First-principles data

AM05+SOC predicts that Ni3Sn-type MoRh3 has a DOS within ~0.4 eV of E_F of 0.812 states/eV per atom. HSE06+D3(BJ) predicts that Nb3 Se2 V1 (P4mm, No. 99) has a DOS within ~0.4 eV of E_F of 0.419 states/eV per atom. WC predicts that Hf1 Ru2 Y1 (P4/mmm, No. 123) has a DOS within ~0.4 eV of E_F of 0.532 states/eV per atom. DFT (LDA) predicts that CoAg7 (Fmmm) has a DOS within ~0.4 eV of E_F of 0.695 states/eV per atom and a largest atomic spin magnetic moment of 1.654 μ_B. DFT-PBEsol predicts that antiperovskite Sc3InC (Pm-3m, No. 221) has a DOS within ~0.4 eV of E_F of 0.330 states/eV per atom, a modulus of rigidity (Hill average) of 88.27 GPa, an E_VRH of 207.1 GPa, an elastic stiffness c11 of 231.3 GPa, an elastic stiffness c12 of 42.67 GPa and an elastic stiffness c44 of 84.46 GPa. DFT-HSE06 predicts that Ag1 Al1 Sc1 (Amm2, No. 38) (remark: doubtful: the cell's symmetry or starting geometry may have kept it from a lower structure) has a DOS within ~0.4 eV of E_F of 0.503 states/eV per atom and a highest Γ-point phonon frequency of the simulation cell of 305.5 cm-1. DFT-r2SCAN gives Al4 Cu4 Mo3 V1 (I4mm, No. 107) (at 4 GPa) a DOS within ~0.4 eV of E_F of 0.442 states/eV per atom. DFT-r2SCAN gives LuWO4 (P2/c) (at 10 GPa) a DOS within ~0.4 eV of E_F of 0.403 states/eV per atom. DFT-r2SCAN gives As1 Co4 Ni4 P3 (I4mm, No. 107) (at 5 GPa) a DOS within ~0.4 eV of E_F of 0.340 states/eV per atom. DFT-PBEsol predicts that Rh10 Sc1 Zr1 (C2/m, No. 12) (-0.75% [100] uniaxial strain) has a DOS within ~0.4 eV of E_F of 1.122 states/eV per atom, an E_strain of 0.544 meV per atom and a uniaxial stress (+ tensile, − compressive) of -1.734 GPa. rVV10 predicts that Se2 Ta1 (P-6m2, No. 187) (-3% (0001) biaxial strain) has a DOS within ~0.4 eV of E_F of 0.666 states/eV per atom, an E_strain of 25.95 meV per atom and an avg. in-plane stress (+ = tension) of -6.226 GPa. DFT-HSE06 gives Au3Sn6BiSb2 (C2/m) (-1.5% uniaxial strain along [001]) a DOS within ~0.4 eV of E_F of 0.394 states/eV per atom, an E_strain of 0.823 meV per atom and a uniaxial stress (+ tensile, − compressive) of -0.775 GPa. revTPSS gives Fe1 Nb3 Ti2 (R-3m, No. 166) a DOS within ~0.4 eV of E_F of 0.893 states/eV per atom. DFT-PBEsol predicts that As2 Rh2 Sr1 (P3221, No. 154) has a DOS within ~0.4 eV of E_F of 0.299 states/eV per atom. DFT-r2SCAN gives SrSb3 (C2/m) a DOS within ~0.4 eV of E_F of 0.151 states/eV per atom. HISS+SOC gives Nb1 Sc1 Sn1 (P4/nmm, No. 129) a DOS within ~0.4 eV of E_F of 0.621 states/eV per atom.